First-principles data

When GaB4As5 [I-4] is calculated with HSE, the calculated band gap is 1.8 eV.
We ran r²SCAN on the (111) surface plane of Pb2Ag3Ge3P6 [I-43m] (remark: may be polar) and found that its surface energy is 0.8 J/m2.